{"compound": "CaGa2As2", "space_group": "R-3m, No. 166", "method": "r²SCAN+rVV10", "electron DOS mass [m₀]": 0.51, "lightest principal electron mass [m₀]": 0.21, "largest principal value of the conduction-band effective mass tensor [m₀]": 0.25, "splitting between the lowest and next conduction bands at the conduction band minimum [eV]": 0.53, "hole DOS mass [m₀]": 0.15, "hole effective mass in the lightest direction [m₀]": 0.05}
{"compound": "InSiHS", "space_group": "P21/m", "method": "r²SCAN+rVV10", "electron DOS mass [m₀]": 0.38, "lightest principal electron mass [m₀]": 0.27, "largest principal value of the conduction-band effective mass tensor [m₀]": 1.07, "splitting between the lowest and next conduction bands at the conduction band minimum [eV]": 0.12, "hole DOS mass [m₀]": 0.93, "hole effective mass in the lightest direction [m₀]": 0.28}
{"compound": "CsGeAs3O6", "space_group": "R3m, No. 160", "method": "r2SCAN", "electron DOS mass [m₀]": 0.65, "lightest principal electron mass [m₀]": 0.36, "largest principal value of the conduction-band effective mass tensor [m₀]": 2.87, "splitting between the lowest and next conduction bands at the conduction band minimum [eV]": 0.91, "hole DOS mass [m₀]": 14.76, "hole effective mass in the lightest direction [m₀]": 7.17}
{"compound": "SmCrSe3", "space_group": "Pnma, No. 62", "method": "r2SCAN", "electron DOS mass [m₀]": 0.48, "lightest principal electron mass [m₀]": 0.34, "largest principal value of the conduction-band effective mass tensor [m₀]": 0.80, "splitting between the lowest and next conduction bands at the conduction band minimum [eV]": 0.51, "hole DOS mass [m₀]": 0.64, "hole effective mass in the lightest direction [m₀]": 0.28}
{"compound": "Ca3SnSe4", "space_group": "Pm-3m, No. 221", "method": "r²SCAN+rVV10", "electron DOS mass [m₀]": 0.61, "lightest principal electron mass [m₀]": 0.19, "largest principal value of the conduction-band effective mass tensor [m₀]": 0.19, "splitting between the lowest and next conduction bands at the conduction band minimum [eV]": 0.00, "hole DOS mass [m₀]": 0.03, "hole effective mass in the lightest direction [m₀]": 0.04}
{"compound": "LaCuSe2", "space_group": "P2_1/c, No. 14", "method": "r2SCAN", "electron DOS mass [m₀]": 0.53, "lightest principal electron mass [m₀]": 0.34, "largest principal value of the conduction-band effective mass tensor [m₀]": 1.48, "splitting between the lowest and next conduction bands at the conduction band minimum [eV]": 0.99, "hole DOS mass [m₀]": 0.67, "hole effective mass in the lightest direction [m₀]": 0.22}
{"compound": "SbOBr", "space_group": "P4/nmm, No. 129", "method": "r2SCAN", "electron DOS mass [m₀]": 0.52, "lightest principal electron mass [m₀]": 0.26, "largest principal value of the conduction-band effective mass tensor [m₀]": 1.93, "splitting between the lowest and next conduction bands at the conduction band minimum [eV]": 0.40, "hole DOS mass [m₀]": 2.43, "hole effective mass in the lightest direction [m₀]": 0.59}
{"compound": "demicheleite-(Br) (BiSBr)", "space_group": "Pnma", "method": "r²SCAN+rVV10", "electron DOS mass [m₀]": 1.41, "lightest principal electron mass [m₀]": 0.27, "largest principal value of the conduction-band effective mass tensor [m₀]": 1.40, "splitting between the lowest and next conduction bands at the conduction band minimum [eV]": 0.32, "hole DOS mass [m₀]": 2.45, "hole effective mass in the lightest direction [m₀]": 1.06}
{"compound": "InSeBr", "space_group": "P3m1", "method": "r²SCAN+rVV10", "electron DOS mass [m₀]": 0.21, "lightest principal electron mass [m₀]": 0.18, "largest principal value of the conduction-band effective mass tensor [m₀]": 0.29, "splitting between the lowest and next conduction bands at the conduction band minimum [eV]": 3.66, "hole DOS mass [m₀]": 4.22, "hole effective mass in the lightest direction [m₀]": 2.28}
{"compound": "malayaite (CaSnSiO5)", "method": "r2SCAN", "electron DOS mass [m₀]": 0.44, "lightest principal electron mass [m₀]": 0.41, "largest principal value of the conduction-band effective mass tensor [m₀]": 0.47, "splitting between the lowest and next conduction bands at the conduction band minimum [eV]": 2.72, "hole DOS mass [m₀]": 6.78, "hole effective mass in the lightest direction [m₀]": 1.34}
{"compound": "Cu2CdSiSe4", "space_group": "I-4, No. 82", "method": "r2SCAN", "electron DOS mass [m₀]": 0.12, "lightest principal electron mass [m₀]": 0.12, "largest principal value of the conduction-band effective mass tensor [m₀]": 0.15, "splitting between the lowest and next conduction bands at the conduction band minimum [eV]": 1.32, "hole DOS mass [m₀]": 2.44, "hole effective mass in the lightest direction [m₀]": 0.85}
{"compound": "Ba2BiNbO6", "space_group": "R-3", "method": "r2SCAN", "electron DOS mass [m₀]": 1.39, "lightest principal electron mass [m₀]": 0.61, "largest principal value of the conduction-band effective mass tensor [m₀]": 0.64, "splitting between the lowest and next conduction bands at the conduction band minimum [eV]": 0.36, "hole DOS mass [m₀]": 0.73, "hole effective mass in the lightest direction [m₀]": 0.39}
{"compound": "NbS2ICl", "space_group": "Cm, No. 8", "method": "r²SCAN+rVV10", "electron DOS mass [m₀]": 1.26, "lightest principal electron mass [m₀]": 0.72, "largest principal value of the conduction-band effective mass tensor [m₀]": 2.70, "splitting between the lowest and next conduction bands at the conduction band minimum [eV]": 0.68, "hole DOS mass [m₀]": 3.50, "hole effective mass in the lightest direction [m₀]": 1.35}
{"compound": "dolomite-type BaTi(BO3)2", "space_group": "R-3, No. 148", "method": "r2SCAN", "electron DOS mass [m₀]": 4.56, "lightest principal electron mass [m₀]": 1.78, "splitting between the lowest and next conduction bands at the conduction band minimum [eV]": 0.30, "hole DOS mass [m₀]": 3.18, "hole effective mass in the lightest direction [m₀]": 1.69, "effective hole mass mh* along the direction of largest mass [m₀]": 20.56}
{"compound": "Mg2AsI", "space_group": "P-3m1, No. 164", "method": "r²SCAN+rVV10", "electron DOS mass [m₀]": 0.964, "lightest principal electron mass [m₀]": 0.47, "largest principal value of the conduction-band effective mass tensor [m₀]": 0.705, "splitting between the lowest and next conduction bands at the conduction band minimum [eV]": 1.78, "hole DOS mass [m₀]": 3.863, "hole effective mass in the lightest direction [m₀]": 1.144}
{"compound": "Zr2N2ICl", "space_group": "P2/m, No. 10", "method": "r²SCAN+rVV10", "electron DOS mass [m₀]": 1.97, "lightest principal electron mass [m₀]": 0.54, "largest principal value of the conduction-band effective mass tensor [m₀]": 14.64, "splitting between the lowest and next conduction bands at the conduction band minimum [eV]": 1.23, "hole DOS mass [m₀]": 2.94, "hole effective mass in the lightest direction [m₀]": 0.77}
{"compound": "GaSi2P", "space_group": "R3m, No. 160", "method": "r2SCAN", "electron DOS mass [m₀]": 1.27, "lightest principal electron mass [m₀]": 0.30, "largest principal value of the conduction-band effective mass tensor [m₀]": 0.33, "splitting between the lowest and next conduction bands at the conduction band minimum [eV]": 0.60, "hole DOS mass [m₀]": 0.89, "hole effective mass in the lightest direction [m₀]": 0.24}
{"compound": "Cd2BeSi2O7", "space_group": "P-42_1m, No. 113", "method": "r2SCAN", "electron DOS mass [m₀]": 0.37, "lightest principal electron mass [m₀]": 0.37, "largest principal value of the conduction-band effective mass tensor [m₀]": 0.38, "splitting between the lowest and next conduction bands at the conduction band minimum [eV]": 3.10, "hole DOS mass [m₀]": 10.80, "hole effective mass in the lightest direction [m₀]": 3.24}
{"compound": "Sr2PbWO6", "space_group": "P21/c", "method": "r2SCAN", "electron DOS mass [m₀]": 0.60, "lightest principal electron mass [m₀]": 0.42, "largest principal value of the conduction-band effective mass tensor [m₀]": 0.92, "splitting between the lowest and next conduction bands at the conduction band minimum [eV]": 0.31, "hole DOS mass [m₀]": 1.36, "hole effective mass in the lightest direction [m₀]": 0.55}
{"compound": "TlCaYSe3", "space_group": "Imm2, No. 44", "method": "r²SCAN+rVV10", "electron DOS mass [m₀]": 1.69, "lightest principal electron mass [m₀]": 0.48, "largest principal value of the conduction-band effective mass tensor [m₀]": 1.26, "splitting between the lowest and next conduction bands at the conduction band minimum [eV]": 0.79, "hole DOS mass [m₀]": 1.89, "hole effective mass in the lightest direction [m₀]": 0.12}
{"compound": "AgHg2SbBr2", "space_group": "I-42d", "method": "r2SCAN", "electron DOS mass [m₀]": 0.13, "lightest principal electron mass [m₀]": 0.13, "largest principal value of the conduction-band effective mass tensor [m₀]": 0.14, "splitting between the lowest and next conduction bands at the conduction band minimum [eV]": 2.23, "hole DOS mass [m₀]": 1.18, "hole effective mass in the lightest direction [m₀]": 1.07}
{"compound": "SrMg5SbAs3", "space_group": "P3m1, No. 156", "method": "r²SCAN+rVV10", "electron DOS mass [m₀]": 1.88, "lightest principal electron mass [m₀]": 0.30, "largest principal value of the conduction-band effective mass tensor [m₀]": 4.76, "splitting between the lowest and next conduction bands at the conduction band minimum [eV]": 0.36, "hole DOS mass [m₀]": 1.97, "hole effective mass in the lightest direction [m₀]": 0.64}
{"compound": "SiTeSe", "space_group": "I212121", "method": "r²SCAN+rVV10", "electron DOS mass [m₀]": 0.61, "lightest principal electron mass [m₀]": 0.35, "largest principal value of the conduction-band effective mass tensor [m₀]": 1.25, "splitting between the lowest and next conduction bands at the conduction band minimum [eV]": 0.59, "hole DOS mass [m₀]": 1.66, "hole effective mass in the lightest direction [m₀]": 0.73}
{"compound": "Ac2MgSnO6", "space_group": "R-3", "method": "r2SCAN", "electron DOS mass [m₀]": 0.40, "lightest principal electron mass [m₀]": 0.37, "largest principal value of the conduction-band effective mass tensor [m₀]": 0.43, "splitting between the lowest and next conduction bands at the conduction band minimum [eV]": 0.81, "hole DOS mass [m₀]": 9.21, "hole effective mass in the lightest direction [m₀]": 1.11}
{"compound": "InSnSbO6", "space_group": "P312, No. 149", "method": "r2SCAN", "electron DOS mass [m₀]": 0.22, "lightest principal electron mass [m₀]": 0.22, "largest principal value of the conduction-band effective mass tensor [m₀]": 0.24, "splitting between the lowest and next conduction bands at the conduction band minimum [eV]": 5.00, "hole DOS mass [m₀]": 13.32, "hole effective mass in the lightest direction [m₀]": 1.51}
{"compound": "LiAuI4", "space_group": "P2_1/c, No. 14", "method": "r²SCAN+rVV10", "electron DOS mass [m₀]": 1.19, "lightest principal electron mass [m₀]": 0.46, "largest principal value of the conduction-band effective mass tensor [m₀]": 2.95, "splitting between the lowest and next conduction bands at the conduction band minimum [eV]": 0.78, "hole DOS mass [m₀]": 3.52, "hole effective mass in the lightest direction [m₀]": 1.21}
{"compound": "HgCdGeSe4", "space_group": "I-4", "method": "r²SCAN+rVV10", "electron DOS mass [m₀]": 0.12, "lightest principal electron mass [m₀]": 0.12, "largest principal value of the conduction-band effective mass tensor [m₀]": 0.15, "splitting between the lowest and next conduction bands at the conduction band minimum [eV]": 2.00, "hole DOS mass [m₀]": 1.72, "hole effective mass in the lightest direction [m₀]": 0.68}
{"compound": "NaGeP", "space_group": "R3m, No. 160", "method": "r2SCAN", "electron DOS mass [m₀]": 0.973, "lightest principal electron mass [m₀]": 0.239, "largest principal value of the conduction-band effective mass tensor [m₀]": 0.457, "splitting between the lowest and next conduction bands at the conduction band minimum [eV]": 2.09, "hole DOS mass [m₀]": 3.574, "hole effective mass in the lightest direction [m₀]": 0.18}
{"compound": "Li4SrN2", "space_group": "I4_1/amd, No. 141", "method": "r²SCAN+rVV10", "electron DOS mass [m₀]": 0.30, "lightest principal electron mass [m₀]": 0.26, "largest principal value of the conduction-band effective mass tensor [m₀]": 0.34, "splitting between the lowest and next conduction bands at the conduction band minimum [eV]": 1.66, "hole DOS mass [m₀]": 7.30, "hole effective mass in the lightest direction [m₀]": 3.14}
{"compound": "LiSrGaN2", "space_group": "P2/m, No. 10", "method": "r²SCAN+rVV10", "electron DOS mass [m₀]": 0.25, "lightest principal electron mass [m₀]": 0.17, "largest principal value of the conduction-band effective mass tensor [m₀]": 0.38, "splitting between the lowest and next conduction bands at the conduction band minimum [eV]": 1.36, "hole DOS mass [m₀]": 2.94, "hole effective mass in the lightest direction [m₀]": 0.44}
{"compound": "Ba8HfSn7O24", "space_group": "P4/mmm", "method": "r2SCAN", "electron DOS mass [m₀]": 0.24, "lightest principal electron mass [m₀]": 0.24, "largest principal value of the conduction-band effective mass tensor [m₀]": 0.26, "splitting between the lowest and next conduction bands at the conduction band minimum [eV]": 2.48, "hole DOS mass [m₀]": 6.03, "hole effective mass in the lightest direction [m₀]": 1.74}
{"compound": "Pb2IBr2Cl", "space_group": "Pmc2_1, No. 26", "method": "r²SCAN+rVV10", "electron DOS mass [m₀]": 1.51, "lightest principal electron mass [m₀]": 0.31, "largest principal value of the conduction-band effective mass tensor [m₀]": 2.63, "splitting between the lowest and next conduction bands at the conduction band minimum [eV]": 0.15, "hole DOS mass [m₀]": 0.74, "hole effective mass in the lightest direction [m₀]": 0.64}